r2SCAN meta-GGA predicts that tetragonal Ir$_4$NiW$_5$ (space group P4/mmm) has a 5d orbital population per W atom (occupied states) of 4.9, an E$_F$-referenced center of mass of the occupied W 5d partial DOS of -3.27 eV, a 3d orbital population per Ni atom (occupied states) of 8.7, an E$_F$-referenced center of mass of the occupied Ni 3d partial DOS of -2.43 eV, a 5d orbital population per Ir atom (occupied states) of 7.8 and an E$_F$-referenced center of mass of the occupied Ir 5d partial DOS of -3.77 eV.
r2SCAN meta-GGA predicts that TiPd4Zn3 (space group I4/mmm) has an interband contribution to ε$_2$ at 0.5 eV of 38, an interband contribution to ε$_2$ at 0.75 eV of 35, an interband contribution to ε$_2$ at 1 eV of 36, an interband contribution to ε$_2$ at 1.25 eV of 36, an interband contribution to ε$_2$ at 1.5 eV of 34 and an interband contribution to ε$_2$ at 2 eV of 35.